Crystal	System	Method	Remark	Result
amorphous In-Ga-O with In:Ga = 1:2	Ga atom (bonded to 4 O; 3.66 Å from the defect) at an O vacancy holding one H (charge -1; as H on metal; the missing O was bonded to 1 In and 2 Ga; nearest metals Ga at 1.7 Å, Ga at 1.9 Å, In at 2.2 Å, In at 3.2 Å and Ga at 3.5 Å)	DFT (r2SCAN)	not checked against measurements; a learned potential made the glass; the structure isn't a minimum in HSE06; metals trap two of the electrons, and in HSE06 such forms are almost never as stable as charge +1; without the cell's charged background, about 0.2 eV higher per unit of positive charge; with the core hole its sign may differ	initial-state Ga 1s binding-energy shift (relative to its element's mean in the defect-free film) 0.36 eV; initial-state Ga 1s binding-energy shift (relative to the same atom without the defect) 0.10 eV
In-Ga-Zn oxide (amorphous, 1:1:2 metal atomic ratio)	Ga atom (bonded to 4 O; 2.92 Å from the defect) at interstitial H (charge +1; as a hydroxyl; nearest metals Ga at 2.5 Å, In at 2.6 Å, In at 2.7 Å, Ga at 2.9 Å and Zn at 3.0 Å)	DFT (r2SCAN)	not checked against measurements; a learned potential made the glass; without the cell's charged background, about 0.2 eV higher per unit of positive charge; with the core hole its sign may differ	initial-state Ga 1s binding-energy shift (relative to its element's mean in the defect-free film) 0.13 eV; initial-state Ga 1s binding-energy shift (relative to the same atom without the defect) 0.11 eV
low-density amorphous structure of InGaZnO4 at 5.53 grams per cubic centimetre	Ga atom (bonded to 4 O; 2.77 Å from the defect) at interstitial H (charge -1; as H on metal; nearest metals Ga at 1.5 Å, Ga at 2.7 Å, Ga at 2.8 Å, Ga at 3.2 Å and Zn at 3.3 Å)	DFT (r2SCAN)	not checked against measurements; a learned potential made the glass; usually not the lowest form at this charge; includes a lasting rearrangement of the glass; without the cell's charged background, about 0.2 eV higher per unit of positive charge; with the core hole its sign may differ	initial-state Ga 1s binding-energy shift (relative to its element's mean in the defect-free film) -0.07 eV; initial-state Ga 1s binding-energy shift (relative to the same atom without the defect) 0.29 eV
amorphous Ga-Zn-O with Ga:Zn = 1:2	Ga atom (bonded to 4 O; 3.53 Å from the defect) at interstitial H (charge -1; as H on metal; nearest metals Zn at 1.7 Å, Ga at 1.7 Å, Zn at 2.7 Å, Zn at 3.0 Å and Zn at 3.1 Å)	DFT (r2SCAN)	not checked against measurements; a learned potential made the glass; usually not the lowest form at this charge; without the cell's charged background, about 0.2 eV higher per unit of positive charge; with the core hole its sign may differ	initial-state Ga 1s binding-energy shift (relative to its element's mean in the defect-free film) 0.50 eV; initial-state Ga 1s binding-energy shift (relative to the same atom without the defect) 0.15 eV
amorphous In-Ga-O with In:Ga = 3:1	Ga atom (bonded to 4 O; 2.67 Å from the defect) at interstitial H (charge -1; as H on metal; nearest metals In at 1.9 Å, In at 2.0 Å, Ga at 2.7 Å, In at 3.2 Å and In at 3.2 Å)	DFT (r2SCAN)	not checked against measurements; a learned potential made the glass; usually not the lowest form at this charge; includes a lasting rearrangement of the glass; without the cell's charged background, about 0.2 eV higher per unit of positive charge; with the core hole its sign may differ	initial-state Ga 1s binding-energy shift (relative to its element's mean in the defect-free film) 0.16 eV; initial-state Ga 1s binding-energy shift (relative to the same atom without the defect) 0.31 eV
amorphous Ga-Zn-O with Ga:Zn = 2:1	Ga atom (neighbours O at 1.81, 1.82, 1.84 and 1.86 Å; nearest metal Ga at 3.12 Å), defect-free quenched configuration #8	DFT (r2SCAN)	not checked against measurements; a learned potential made the glass	initial-state Ga 1s binding-energy shift (relative to its element's mean in the defect-free film) -0.03 eV
amorphous In-Ga-O with In:Ga = 1:5	Ga atom (bonded to 4 O; 2.27 Å from the defect) at interstitial H (charge -1; as H on metal; nearest metals Ga at 1.5 Å, Ga at 2.3 Å, Ga at 2.9 Å, Ga at 3.3 Å and In at 3.4 Å)	DFT (r2SCAN)	not checked against measurements; a learned potential made the glass; usually not the lowest form at this charge; without the cell's charged background, about 0.2 eV higher per unit of positive charge; with the core hole its sign may differ	initial-state Ga 1s binding-energy shift (relative to its element's mean in the defect-free film) -0.07 eV; initial-state Ga 1s binding-energy shift (relative to the same atom without the defect) 0.09 eV
amorphous Ga2O3	Ga atom (with a share of the trapped electrons; neighbours O at 1.88, 1.90, 2.06 and 2.08 Å; nearest metal Ga at 2.41 Å; 3.46 Å from the defect) at interstitial H (charge -1; as a hydroxyl; nearest metals Ga at 2.4 Å, Ga at 2.6 Å, Ga at 2.6 Å, Ga at 2.7 Å and Ga at 2.8 Å)	DFT (r2SCAN)	not checked against measurements; a learned potential made the glass; metals trap two of the electrons; includes a lasting rearrangement of the glass; without the cell's charged background, about 0.2 eV higher per unit of positive charge; with the core hole its sign may differ	initial-state Ga 1s binding-energy shift (relative to its element's mean in the defect-free film) -0.34 eV; initial-state Ga 1s binding-energy shift (relative to the same atom without the defect) 0.14 eV